Simulation summary

| Crystal | Space group | Theory | Superconducting transition temperature for μ* = 0.10 [K] | Superconducting transition temperature for μ* = 0.16 [K] |
|---|---|---|---|---|
| Y3SiTe2 | Immm | r2SCAN | 0.00 | 0.00 |
| SrPd₃Ag₂ | No. 191 | r2SCAN | 0.00 | 0.00 |
| LaRhSn | No. 189 | r2SCAN | 8.6 | 5.8 |
| ZrCuGeAs | P4/nmm | r2SCAN | 0.00 | 0.00 |
| Y3GaSi3 | Imm2 | r2SCAN | 0.00 | 0.00 |
| TaPt₃ | No. 59 | PBEsol + SOC | 0.39 | 0.00 |
| NiZnSb | F-43m | r2SCAN | 0.11 | 0.00 |
| VWMo | I4mm | r2SCAN | 0.00 | 0.00 |
| LaPdSn | No. 189 | PBEsol + SOC | 0.00 | 0.00 |
| half-Heusler MgPtSb | F-43m | r2SCAN | 0.51 | 0.00 |
| TiMo₄ | No. 166 | r2SCAN | 0.00 | 0.00 |
| Heusler ScPd₂In | No. 225 | r2SCAN | 0.74 | 0.17 |
| Y₃Mg₃IrCuAl | No. 174 | PBEsol + SOC | 0.76 | 0.14 |
| Au | - | r2SCAN | 0.00 | 0.00 |
| L12 ZrRh₃ | No. 221 | r2SCAN | 1.3 | 0.24 |
| Rh₆SnSb | No. 225 | r2SCAN | 1.5 | 0.35 |
| YGaI | No. 164 | PBEsol + SOC | 0.00 | 0.00 |
| Ni₂In₃ | No. 164 | r2SCAN | 0.00 | 0.00 |
| La5Sb3Br | P63/mcm | PBEsol + SOC | 0.00 | 0.00 |
| Zr₆PtSb₂ | No. 189 | r2SCAN | 0.70 | 0.10 |
| D022 TaGa₃ | - | PBEsol + SOC | 0.00 | 0.00 |
| Ti3ZnO | Cmcm | r2SCAN | 1.3 | 0.20 |
| Ca₃Ni₄Si₄ | No. 217 | r2SCAN | 0.56 | 0.00 |
| SrPdGeN | No. 129 | r2SCAN | 0.64 | 0.00 |